Formula	Case	Functional	Magnetic moment within the Al's atomic spheres (at 73.67 fs) [μB]	Magnetic moment within the Al's atomic spheres (at 91.44 fs) [μB]	Magnetic moment within the Al's atomic spheres (at 112.44 fs) [μB]
(110)-oriented aluminum with 1.1 × 10¹⁴ oxygen atoms/cm² added to its bare surface	recoil ejection of Al from the surface, out-of-plane outward kick to Al, recoil energy 5.551 eV, surface bonds 6 Al-Al and 1 Al-O, 0.43 Å below the highest atom, 0.90 nm² cell, T 0 K, one MD run	r²SCAN molecular dynamics	0.00	0.10	0.11